Computed values

When Mo5Sn (space group P2/m) is calculated with DFT (r2SCAN), the a is 4.476 angstrom, the unit cell dimension b is 3.249 angstrom, the lattice constant c is 7.091 angstrom, the theoretical density is 10.15 g/cm³, the ⟨dNN⟩ is 2.723 angstrom and the average distance between Sn and its 14 nearest neighbours is 2.971 angstrom. We ran DFT (r2SCAN) on CsTlY2Se4 (space group P-6m2) and found that its average volume per atom is 30.8 Å³ per atom. We ran DFT-LDA on LiHSe (space group Ama2) and found that its average volume per atom is 16.5 Å³ per atom. When ordered ZnS0.5Se0.25Te0.25 (space group I-4) is calculated with DFT (PBEsol), the average volume per atom is 21.9 Å³ per atom.